First-principles data

Compound & Case & Method & Remark & Result \\
\hline
methyl-functionalized amorphous SiO$_2$ (model of SiOCH) with 2.8 Si-CH$_3$/nm² and 1.4 OH/nm² & HfCl4 adsorbed on a full inhibitor layer of bis(dimethylamino)dimethylsilane (bound by SiMe2(NMe2)2 + H* → SiC4H12N* + C2H7N; 0.7 per nm²), surface cell area 1.45 nm², p = 10 Pa & transition-state theory on rev-vdW-DF2//r2SCAN+rVV10 & not checked against measurements; one patch of a glass that a learned potential made; the slab may have a lower form; with estimated vibrations & log10 of the equilibrium fractional coverage by the intact molecule at 250 °C, ignoring reactions -9.4 \\
model native oxide of W: a-WO$_3$, 4.1 OH nm⁻² & tricarbonyl(2,3-dimethylbutadiene)ruthenium adsorbed, surface cell area 1.46 nm², p = 10 Pa & transition-state theory on rev-vdW-DF2//r2SCAN+rVV10 & not checked against measurements; one patch of a glass that a learned potential made & log10 of the equilibrium fractional coverage by the intact molecule at 250 °C, ignoring reactions -8.5 \\
amorphous TiO2 with 4.1 OH per nm² & bis(ethylcyclopentadienyl)ruthenium adsorbed on a full inhibitor layer of ethanol (bound by EtOH + OH* → C2H5O* + H2O; 4.1 per nm²), 1.46 nm² cell, gas at 10 Pa & transition-state theory on HSE06-D3(BJ)//r2SCAN+rVV10 & not checked against measurements; one patch of a glass that a learned potential made; with estimated vibrations & log10 of the equilibrium fractional coverage by the intact molecule at 250 °C, ignoring reactions -6.9 \\
bare TiN(100) & Mo(C6H6)2 adsorbed on a full inhibitor layer of acetic acid (bound by AcOH → C2H3O2* + ½ H2; 5.6 per nm²), less one molecule per cell,, 1.78 nm² cell, gas at 10 Pa & transition-state theory on rev-vdW-DF2//r2SCAN+rVV10 & not checked against measurements; a structure isn't fully relaxed; with estimated vibrations & log10 of the equilibrium fractional coverage by the intact molecule at 250 °C, ignoring reactions -5.1 \\
clean tungsten (110) surface & bis(ethylcyclopentadienyl)ruthenium adsorbed on a full inhibitor layer of aniline (bound by aniline → C6H6N* + ½ H2; 2.0 per nm²), surface cell area 1.48 nm², p = 10 Pa & transition-state theory on rev-vdW-DF2//r2SCAN+rVV10 & not checked against measurements; with estimated vibrations & log10 of the equilibrium fractional coverage by the intact molecule at 250 °C, ignoring reactions -6.0 \\
amorphous MoO$_3$ slab with a surface OH density of 4.1 per nm², modeling the native oxide on molybdenum & MoOF4 adsorbed, surface cell area 1.46 nm², p = 10 Pa & transition-state theory on r2SCAN+rVV10 & not checked against measurements; one patch of a glass that a learned potential made & log10 of the equilibrium fractional coverage by the intact molecule at 250 °C, ignoring reactions -3.4 \\
bare Ru(0001) & methoxo(methyl)bis(methylcyclopentadienyl)hafnium adsorbed on a full inhibitor layer of butanethiol (bound by BuSH → C4H9S* + ½ H2; 5.7 per nm²), 1.57 nm² cell, gas at 10 Pa & transition-state theory on optB88-vdW//r2SCAN+rVV10 & not checked against measurements; with estimated vibrations & log10 of the equilibrium fractional coverage by the intact molecule at 250 °C, ignoring reactions -7.8 \\
clean copper (111) surface & MoO2Cl2 adsorbed on a full inhibitor layer of pyridine (bound by pyridine → C5H4N* + ½ H2; 4.7 per nm²), surface cell area 1.48 nm², p = 10 Pa & transition-state theory on optB88-vdW//r2SCAN+rVV10 & not checked against measurements; the adsorbed precursor is ionized, so this holds only at about one per cell; with estimated vibrations & log10 of the equilibrium fractional coverage by the intact molecule at 400 °C, ignoring reactions -4.1 \\
amorphous HfO2 with 6.7 OH per nm² & bis(ethylcyclopentadienyl)ruthenium adsorbed on a full inhibitor layer of 3-hexyne (bound by hexyne + H* → C6H11*; 2.5 per nm²), 1.19 nm² cell, gas at 10 Pa & transition-state theory on rev-vdW-DF2//r2SCAN+rVV10 & not checked against measurements; one patch of a glass that a learned potential made; with estimated vibrations & log10 of the equilibrium fractional coverage by the intact molecule at 250 °C, ignoring reactions -8.8 \\
w-CoO(0001) with a bridging OH density of 5.7 × 10¹⁴ cm⁻² (Co native oxide model) & bis(ethylcyclopentadienyl)ruthenium adsorbed on a full inhibitor layer of butanethiol (bound by BuSH + OH* → C4H9S* + H2O; 5.7 per nm²), less one molecule per cell,, surface cell area 1.40 nm², p = 10 Pa & transition-state theory on optB88-vdW//r2SCAN+rVV10 & not checked against measurements; this method nearly closes the oxide's gap; with estimated vibrations & log10 of the equilibrium fractional coverage by the intact molecule at 250 °C, ignoring reactions -7.4 \\
bare Co(0001) & MoO2Cl2 adsorbed on a full inhibitor layer of butanethiol (bound by BuSH → C4H9S* + ½ H2; 6.1 per nm²), 1.47 nm² cell, gas at 10 Pa & transition-state theory on r2SCAN+rVV10 & not checked against measurements; with estimated vibrations & log10 of the equilibrium fractional coverage by the intact molecule at 400 °C, ignoring reactions -9.3 \\
clean molybdenum (110) surface & bis(ethylbenzene)molybdenum adsorbed on a full inhibitor layer of (dimethylamino)trimethylsilane (bound by SiMe3(NMe2) → SiC5H14N* + ½ H2; 2.0 per nm²), surface cell area 1.54 nm², p = 10 Pa & transition-state theory on r2SCAN+rVV10 & not checked against measurements; a structure isn't fully relaxed; with estimated vibrations & log10 of the equilibrium fractional coverage by the intact molecule at 250 °C, ignoring reactions -8.2 \\
Cu$_2$O(100) with 5.6 bridging OH per 100 Å² (model for the native oxide on copper) & ethanol adsorbed, surface cell area 1.43 nm², p = 10 Pa & transition-state theory on r2SCAN+rVV10 & not checked against measurements & log10 of the equilibrium fractional coverage by the intact molecule at 250 °C, ignoring reactions -5.6 \\
amorphous Al2O3 with 7.2 OH per nm² & Mo(CO)6 adsorbed on a full inhibitor layer of (dimethylamino)trimethylsilane (bound by SiMe3(NMe2) + H* → SiC3H9* + C2H7N; 2.7 per nm²), 1.11 nm² cell, gas at 10 Pa & transition-state theory on r2SCAN+rVV10 & not checked against measurements; one patch of a glass that a learned potential made; the slab has a lower form; with estimated vibrations & log10 of the equilibrium fractional coverage by the intact molecule at 250 °C, ignoring reactions -7.3 \\
bare Pt(111) & tricarbonyl(trimethylenemethane)ruthenium adsorbed, 1.07 nm² cell, gas at 10 Pa & transition-state theory on optB88-vdW//r2SCAN+rVV10 & not checked against measurements; its electronic state is in doubt; the adsorbed molecule has a nearly broken bond & log10 of the equilibrium fractional coverage by the intact molecule at 250 °C, ignoring reactions 0.0 \\
hydroxylated m-ZrO$_2$($\bar{1}$11) with 4.5 × 10¹⁴ bridging OH/cm² & tetrakis(dimethylamido)zirconium adsorbed on a full inhibitor layer of (dimethylamino)trimethylsilane (bound by SiMe3(NMe2) + H* → SiC3H9* + C2H7N; 3.0 per nm²), less one molecule per cell,, surface cell area 1.33 nm², p = 10 Pa & transition-state theory on r2SCAN+rVV10 & not checked against measurements; with estimated vibrations & log10 of the equilibrium fractional coverage by the intact molecule at 250 °C, ignoring reactions -8.2 \\